At the r2SCAN meta-GGA level, Cu7Ag [C2/m] shows an interband contribution to ε2 at 3 eV of 6.6 and an interband contribution to ε2 at 5 eV of 6.4.
According to r2SCAN meta-GGA, LaMgZnAl [F-43m] has an interband contribution to ε2 at 3 eV of 13 and an interband contribution to ε2 at 5 eV of 6.6.